Computed values

Task: estimate the r²SCAN result for orthorhombic MgTi2O10P2 (space group Fdd2).
Answer: 3d-projected electron count per Ti site in the occupied bands 2.0, normalized first moment of the occupied Ti 3d projected density of states about the VBM -3.19 eV, 3p-projected electron count per P site in the occupied bands 1.0, normalized first moment of the occupied P 3p projected density of states about the VBM -5.19 eV, 2p-projected electron count per O site in the occupied bands 5.0 and normalized first moment of the occupied O 2p projected density of states about the VBM -2.71 eV

Q: What does HSE give for orthorhombic Au2KCsSe2 (space group Amm2)?
A: The computed E_gap is 2.53 eV.

Task: estimate the r2SCAN+rVV10 result for RuOCl2 (space group Immm).
Answer: 4d-projected electron count per Ru site in the occupied bands 6.2, normalized first moment of the occupied Ru 4d projected density of states about the VBM -3.27 eV, 2p-projected electron count per O site in the occupied bands 4.7, normalized first moment of the occupied O 2p projected density of states about the VBM -4.53 eV, 3p-projected electron count per Cl site in the occupied bands 5.3 and normalized first moment of the occupied Cl 3p projected density of states about the VBM -3.58 eV

Q: What does r²SCAN give for orthorhombic Zn9Pd2Ca3 (space group Immm)?
A: The absorption cross section per unit volume of a small sphere in water from 400 to 700 nm is 25 μm²/μm³ and the absorption cross section per unit volume of a small sphere in water from 700 to 1350 nm is 3.4 μm²/μm³.